* BiIn₄ (C2/m): rMS-RPBEl electronic density of states near the Fermi level (within about 0.2 eV) 0.452 states/eV per atom
* NiYLa₂ (P4mm), (110)-oriented surface, 7.4 Å thick: DFT (r2SCAN) electronic density of states near the Fermi level (within about 0.2 eV) 1.259 states/eV per atom
* ordered W₀.₆₂₅Mo₀.₃₇₅ (P4/mmm), (110)-oriented surface, 6.7 Å thick: r²SCAN+SOC (remark: doubtful) electronic density of states near the Fermi level (within about 0.2 eV) 0.836 states/eV per atom
* Ag₂Ca₃ (P4/mbm), (100)-oriented surface, 16.0 Å thick: r²SCAN+SOC (remark: doubtful) electronic density of states near the Fermi level (within about 0.2 eV) 0.665 states/eV per atom
* ZnAuFe (P4/nmm), (001)-oriented surface, 9.5 Å thick: DFT (r2SCAN) electronic density of states near the Fermi level (within about 0.2 eV) 0.439 states/eV per atom, DOS spin polarization near EF -35.19 %, highest spin moment of any atom 2.831 μ_B
* ZrPdSn (Pnma), (001) surface, 11.8 Å film: hybrid DFT (HSE06) electronic density of states near the Fermi level (within about 0.2 eV) 0.568 states/eV per atom
* CrB-type MoB, (100)-oriented surface, 7.8 Å thick: hybrid DFT (HSE06) electronic density of states near the Fermi level (within about 0.2 eV) 0.486 states/eV per atom
* ordered Hf₀.₈Ti₀.₂N (I4/m), (100)-oriented surface, 3.5 Å thick: DFT (r2SCAN) electronic density of states near the Fermi level (within about 0.2 eV) 0.473 states/eV per atom
* AgSr₈ (I4/mmm), (001)-oriented surface, 6.6 Å thick: DFT (PBEsol) electronic density of states near the Fermi level (within about 0.2 eV) 1.147 states/eV per atom
* CuPd₆Fe₂ (Fmmm), (010)-oriented surface, 10.9 Å thick: hybrid DFT (HSE06) electronic density of states near the Fermi level (within about 0.2 eV) 0.309 states/eV per atom, DOS spin polarization near EF -32.28 %, highest spin moment of any atom 3.761 μ_B
* Bi₂Au₃Mg₈ (Cmmm), (010)-oriented surface, 7.3 Å thick: HSE12s electronic density of states near the Fermi level (within about 0.2 eV) 0.416 states/eV per atom
* In₂SSeTe (Cm), 2D sheet, 2L: rVV10 electronic density of states near the Fermi level (within about 0.2 eV) 0.164 states/eV per atom